Simulation summary

[HSE06] Ga3V5 (Fmmm, No. 69), neutral vanadium-site vacancy (11-fold site), cell size N_atoms = 32: density of states within about 0.4 eV of the Fermi level = 0.442 states/eV per atom
[HLE16] Al3As2Sb (P6_3mc, No. 186), (10-10) facet, thickness t = 10.7 Å: electron affinity = 4.48 eV
[HISS] ZnCdMg2O4 (Pm, No. 6): calculated widest gap near the Fermi level = 3.615 eV, calculated gap between filled and empty levels = 3.615 eV
[HSE06] Ga2Au4Mg2Sr3 (P-3m1, No. 164), neutral Sr-site vacancy (next to 6 Au and 6 Ga), cell size N_atoms = 44: density of states within about 0.4 eV of the Fermi level = 0.443 states/eV per atom
[r2SCAN] CaO2, film with its surfaces parallel to the (001) planes, about 14 Å thick, with strontium in place of the outermost calcium: electron affinity = 0.71 eV
[TASK] RuZr3O, film with its surfaces parallel to the (110) planes, slab thickness of about 9 Å, surface indexed in the ordered cell: work function = 2.81 eV
[vdW-DF3-opt2] Sn6Ta6La (P6/mmm, No. 191), neutral Ta-site vacancy, 26 atoms per supercell, pure elements as reference (remark: doubtful: it includes the strain energy of another functional's geometry): defect formation energy = 2.02 eV
[r2SCAN] Cu4Ni4Pd (I4/mmm, No. 139), (110) facet, thickness t = 10.7 Å: mean distance to the nearest neighbour = 2.438 Å, distance between the film's outermost nuclei = 9.102 Å, shortest distance between two atoms = 2.374 Å